substrate-free ZrO2 film 6 cation layers thick, cut parallel to the (001) plane of the tetragonal P42/nmc crystal, orientation given in the axes of a 3.6 × 3.6 × 5.2 Å cell, both faces clean | r²SCAN+rVV10 (remark: not checked against measurements) | effective coordination number in cation layer 1 from the surface, averaged over both faces 4.6 | effective coordination number in cation layer 2 from the surface, averaged over both faces 5.8 | effective coordination number in cation layer 3 from the surface, averaged over both faces 6.2
(111) slab in vacuum with 2 cation layers cleaved from bulk cubic HfO2 (space group P-43m), clean surface | r²SCAN+rVV10 (remark: not checked against measurements; the film left that phase as it relaxed, and what it became depends on the search) | effective coordination number in cation layer 1 from the surface, averaged over both faces 6.8
substrate-free Hf0.5Zr0.5O2 film 8 cation layers thick, cut parallel to the (112) plane of the tetragonal P42/nmc crystal, indexing cell: 3.6 × 3.6 × 5.2 Å, cation order: alternating Hf/Zr planes, biaxial strain: +1.5%, adsorbates: none | r²SCAN+rVV10 (remark: not checked against measurements; it may have no barrier to the lower form; only metastable) | effective coordination number in cation layer 1 from the surface, averaged over both faces 4.7 | effective coordination number in cation layer 2 from the surface, averaged over both faces 5.9 | effective coordination number in cation layer 3 from the surface, averaged over both faces 6.9 | effective coordination number in cation layer 4 from the surface, averaged over both faces 6.2